Simulation summary

With r²SCAN, we obtain for Sr2As6O11 in P1 a maximum longitudinal piezoelectric coefficient e33* of 0.42 C/m2, a maximum longitudinal piezoelectric strain constant of 11.7 pC/N, a largest shear piezoelectric strain coefficient of 18.7 pC/N, a longitudinal piezoelectric g constant maximised over direction of 114 mV m/N and a largest effective transverse piezoelectric coefficient of a clamped film of 0.66 C/m2.